Simulation summary

HSE06-D3(BJ)//r2SCAN+rVV10 run on H-covered Si(111), reaction AsH3(g) + H* → AsH2* + H2(g) (exchange with a surface group; the two bonds swap partners) at a surface Si atom, 1.15 nm² cell (remark: its k-points omit Γ, so the gap may be too wide) finished: computed thin-slab band gap with surface states for the starting surface = 1.68 eV, E_HOMO (slab, vs. vacuum, before reaction) = -5.24 eV, lowest unoccupied energy level of the starting slab with respect to vacuum = -3.56 eV, computed transition-state bandgap of the thin slab with surface states included = 1.68 eV, computed post-reaction bandgap of the thin slab with surface states included and any volatile product desorbed = 1.68 eV, post-reaction HOMO level of the slab relative to E_vac (any gaseous by-product removed) = -5.25 eV